Simulation summary

crystal  symmetry  system  experiment  method  remark  result
TiC on 2 nm HfO2 and 0.7 nm SiO2, oxygen plane with 3 N, contact plane with 4 Al, second plane with 2 B  -  -  -  VASP (PBE)  -  threshold voltage Vth 0.170 V; log₁₀(J_gate) -4.20 A/cm²; 2D carrier density in the channel 7.90 10¹²/cm²; effective WF 4.38 eV
Th2N2ICl  P4mm  -  -  r²SCAN+rVV10  -  magnetic moment per atom 0.00 μB/atom
half-Heusler NiZnSb  -  -  -  DFT-PBE  -  magnetic moment per atom 0.00 μB/atom
β-ThCl4  -  -  -  DFT-HSE06  -  theoretical band gap Eg 5.32 eV
MgGaAlTe4  I-4  -  -  r²SCAN+rVV10  -  enthalpy of formation -0.61 eV per atom
AgBiP2S6  P-1  -  -  HSE06+D3  -  enthalpy of formation -0.34 eV per atom
GaTeCl  Pnnm  -  -  r²SCAN+rVV10  -  magnetic moment per atom 0.00 μB/atom
tetragonal BaO2  I4/mmm  -  density = 5.43 g/cm³ (tetragonal)  DFT-r2SCAN  -  ρ_calc 5.65 g/cc; signed distance to the hull of all other phases (positive above) -208 meV/atom; cohesion energy 4.66 eV per atom
Rb3Cu3As2  I-43m  -  -  DFT-HSE06  -  theoretical band gap Eg 0.64 eV
SnO containing 10^16.3 Tl atoms/cm³, grown at 400 °C and anion richness 1 (0 = anion-poor, 1 = anion-rich)  -  -  -  VASP (PBEsol with hybrid band edges)  an upper limit  log10 of the compensating charge concentration in cm⁻³ 12
K3Bi4Te8(0001)  P-3m1  -  -  RPBE  -  DFT-RPBE adsorption energy E_ads of H -0.04 eV
Ca2Y3Pb3(0001)  P6_3/mcm  -  -  DFT-PBE  -  surface energy γ 0.66 J m-2
cubic pyrochlore Ca2Ta2O7  -  ion: Cu, by: interstitial  -  the learned potential PET-MAD (on structures that it relaxed and DFT didn't)  -  ML-potential diffusion barrier for interstitial Cu 1.99 eV; ML-potential 3D percolation barrier for interstitial Cu migration 1.99 eV
WS2 containing 10^19 Ta atoms/cm³, grown at 900 °C and anion richness 0 (0 = anion-poor, 1 = anion-rich)  -  -  -  VASP (PBEsol with hybrid band edges)  -  log10 hole carrier concentration (cm-3) 17.64; supersaturation in energy terms -0.799 eV
pašavaite (Pd3Pb2Te2)  -  -  density = 10.18 g/cm³ (pašavaite, calculated from X-ray cell)  DFT-r2SCAN  -  ρ_calc 9.58 g/cc; signed distance to the hull of all other phases (positive above) 3 meV/atom; cohesion energy 3.62 eV per atom; DOS at the Fermi level 0.23 per eV per atom
KBaFe2O6  R-3m  -  -  DFT-r2SCAN  -  maximum magnetic moment on an individual atom 3.73 μB; μ_0M_s 0.00 T; energy gain of the FM state over the most stable alternative spin configuration -37 meV per magnetic atom
zinc-doped CuInSe2 with a dopant concentration of 10^20.3 cm⁻³, grown at 950 °C with anion and copper shares of 0.8 and 1 respectively  -  -  -  VASP (PBEsol)  -  log10 hole carrier concentration (cm-3) 20.77; EA − EV 0.0386 eV; decimal logarithm of the solubility in atoms per cubic centimetre 21.42; supersaturation in energy terms -0.306 eV
GaSb with 35% AlSb, doped with 10^18.5 cm⁻³ Si, grown at 400 °C with anion share 0.67  -  -  -  VASP (PBEsol with hybrid band edges)  -  log10 hole carrier concentration (cm-3) 18.37; decimal logarithm of the solubility in atoms per cubic centimetre 18.10; supersaturation in energy terms 0.0882 eV
Lu5Pd2Bi  I4/mcm  -  -  DFT-r2SCAN  -  magnetic moment per atom 0.00 μB/atom
Cd(NH3)2Cl2  Cmm2  -  -  r²SCAN+rVV10  -  theoretical band gap Eg 4.15 eV
Nb3Ru2CuSn3  Imm2  -  -  DFT-HSE06  -  theoretical direct gap Eg^dir 0.98 eV
InAs, doped with 10^15.8 cm⁻³ Zn, grown at 550 °C with anion share 1  -  -  -  VASP (PBEsol with hybrid band edges)  -  log10 hole carrier concentration (cm-3) 14.67; log10 of the compensating charge concentration in cm⁻³ 16.35; supersaturation in energy terms -0.652 eV
LiScRu4Sb2  P4/mmm  -  -  DFT-r2SCAN  -  ρ_calc 9.55 g/cc; signed distance to the hull of all other phases (positive above) 101 meV/atom; cohesion energy 4.86 eV per atom; DOS at the Fermi level 0.44 per eV per atom
ScCuSn  P63mc  (10-12) surface  -  DFT-r2SCAN  on the Cu side of (10−12), nearest to Cu  adsorption energy ΔE_ads of CH4 dissociated into neighboring fragments, calculated with r2SCAN -0.84 eV
Cs2SnCl4  I4/mmm  -  -  DFT-HSE06  -  theoretical band gap Eg 1.97 eV
SrCa3O4  Pm-3m  -  -  DFT-r2SCAN  -  V/N 14.7 Å³ per atom
ilmenite-type NaMgCl3  -  -  -  r²SCAN+rVV10  -  ρ_calc 2.29 g/cc; signed distance to the hull of all other phases (positive above) 5 meV/atom; cohesion energy 3.57 eV per atom
B2PN  P3m1  -  -  DFT-r2SCAN  -  V/N 8.8 Å³ per atom
Ba2PdBi  Fm-3m  -  -  r²SCAN+rVV10  -  enthalpy of formation -0.73 eV per atom
BaInAlTe4  P4/nbm  start: r²SCAN  -  GW (G0W0@r²SCAN)  -  theoretical band gap Eg 2.27 eV
CsHg  R-3m  -  CsHg (KHg type, triclinic, P-1): density = 5.91 g/cm³  DFT-r2SCAN  -  ρ_calc 4.68 g/cc; signed distance to the hull of all other phases (positive above) -20 meV/atom; cohesion energy 0.82 eV per atom; DOS at the Fermi level 0.61 per eV per atom
CuZn3Te4  P-43m  -  -  DFT-PBE  -  enthalpy of formation -0.33 eV per atom